First-principles data

We ran DD-PBE0 on ordered In₀.₅Al₀.₅P₀.₂₅Sb₀.₇₅ [P-4m2] and found that its theoretical band gap is 0.84 eV.

We ran r2SCAN on stannite CuZn2InS4 [I-42m] (+0.8% uniaxial strain along [110]) and found that its energy relative to the unstrained cell is 0.343 meV/atom and its uniaxial stress, positive in tension is 0.673 GPa.

When Rb2NbSeCl5 [I4mm] (at 2 GPa) is calculated with optB88-vdW, the volume is 26.1 Å³/atom.

We ran DD-r²SCANH on CsNaSeF6 [P312] (-2% biaxial strain in the (0001) plane) and found that its theoretical smallest direct gap is 8.678 eV.

We ran r²SCAN+D3(BJ) on RbLiGeF₆ [P312] and found that its mean electron effective mass is 0.66 m_e.

When Ca₃PIBr₂ [P4/mmm] is calculated with HSE06, the theoretical smallest direct gap is 2.287 eV, the hole mass (harmonic mean over directions) is 0.419 m_e, the shear modulus (Hill average) is 23.75 GPa, the Young's modulus (Hill average) is 58.47 GPa, the elastic constant C11 is 79.94 GPa and the elastic constant C12 is 10.90 GPa.

When CrB-type NbB [Cmcm] (+3% biaxial strain in the (010) plane) is calculated with PET-OMat-S (machine-learned potential), the lowest optical phonon at the zone centre (negative if imaginary) is 193.9 cm⁻¹.

We ran PBEsol on Al₃P₂Sb [I-4m2] and found that its volume is 23.1 Å³/atom.

When GaAl₂N₂Sb [I-4m2] (on the lattice of GaAl2N2As) is calculated with HSE06, the density of states within about 0.2 eV of the Fermi level is 0.195 states/eV per atom.

When Al3GaSiO8 [Cm] is calculated with r2SCAN, the mean distance from Al to its 4 nearest neighbours is 1.801 Å and the mean distance from Ga to its 4 nearest neighbours is 1.932 Å.

When AgScMnCl6 [P312] is calculated with r2SCAN, the lowest optical phonon at the zone centre (negative if imaginary) is 43.65 cm⁻¹.

When Zr2TiS3H3Cl3 [Cm] is calculated with r²SCAN+D3(BJ), the mean electron effective mass is 1.67 m_e.

When TiTaAl₂ [P2/m] is calculated with PBEsol, the volume is 16.5 Å³/atom.

When NbPtSi [P6₃mc] is calculated with PBEsol, the elastic constant C33 is 201.9 GPa, the elastic constant C44 is 76.22 GPa, the Drude plasma energy (mean over directions) is 3.538 eV, the Drude plasma energy (in the basal plane) is 3.671 eV, the Drude plasma energy (along c) is 3.256 eV and the resistivity times mean free path, ρλ (mean over directions) is 13.76 10⁻¹⁶ Ω m².

We ran rVV10 on ordered ZrS₀.₄Se₁.₂Te₀.₄ [P3m1] and found that its lowest optical phonon at the zone centre (negative if imaginary) is 13.82 cm⁻¹.

When GePbN₂O [Cm] is calculated with LAK, the volume is 17.6 Å³/atom.